When Cu at a (10-13)[1-210] STGB in hcp Ru (Ru-site substitution, solute areal density 2.25 nm⁻²) is calculated with r²SCAN + Landauer transport (remark: this method missed its lab check on pure metals' clean boundaries; may not be converged), the solute-induced increase in specific grain boundary resistance is 0.097 fΩ m², the RA is 0.416 fΩ m², the electron reflection coefficient R (mean) is 42.2 % and the Landauer conductance per unit area is 1.016 ×10¹⁵ S/m².